{"formula": "the reaction SiH3Cl* → SiH2Cl* + H* on Ni/Si-terminated NiSi(111) precovered with 1.7 CH2CHCH2 per nm²", "case": "1.16 nm² cell", "xc": "optB88-vdW//rev-vdW-DF2", "remark": "the same calculation in rev-vdW-DF2 missed its lab check on clean surfaces' barriers; the barrier may be too low, as DFT didn't follow the whole path; it binds differently on the clean surface; the clean surface's value is doubtful", "change in transition-state energy from the clean surface, with both energies relative to the gas [eV]": -0.24}